Calculated properties

When the reaction O-H* + HfCl4 → O-HfCl3* + HCl at a full inhibitor layer of 1,2,4-triazole (bound by triazole + OH* → C2H2N3* + H2O; 3.4 per nm²), less one molecule per cell, on amorphous SiO2 surface with an OH density of 4.1 nm⁻² (lateral cell area: 1.45 nm²) is calculated with r2SCAN+rVV10 (remark: one patch of a glass that a learned potential made; the slab has a lower form), the Bader charge of the reacting O atom at the transition state is -1.51 e, the Bader charge of the reacting H atom at the transition state is 0.61 e, the Bader charge of the reacting Hf atom at the transition state is 2.54 e and the Bader charge of the reacting Cl atom at the transition state is -0.73 e.